First-principles data

## β-Si3N4(0001) with 6.0 OH and 6.0 NH per nm², reaction C4H12NSi* + H2 → C4H13NSi + H* at a full inhibitor layer of bis(dimethylamino)dimethylsilane (bound by SiMe2(NMe2)2 + H* → SiC4H12N* + C2H7N; 2.0 per nm²), 1.50 nm² cell
r²SCAN+rVV10 results
remark: the slab has a lower form
Si–H separation at the saddle point for the bond that forms: 1.74 Å
H–O separation at the saddle point for the bond that forms: 1.13 Å
H-H distance at the transition state, for a bond that the reaction breaks: 1.12 Å
Si–O separation at the saddle point for the bond that breaks: 2.00 Å
lower bound on the imaginary frequency of the transition state: 876 cm-1
zero-point energy correction to the transition-state energy relative to the separated reactants: 0.11 eV